First-principles data

HSE12 gives the Mg-La-Y-Ag compound Mg3LaY2Ag3 in Amm2 (remark: doubtful: it includes the strain energy of another functional's geometry) a ΔH_mix relative to MgLaAg (P-62m) and MgYAg (P-62m) of 5.089 meV per atom.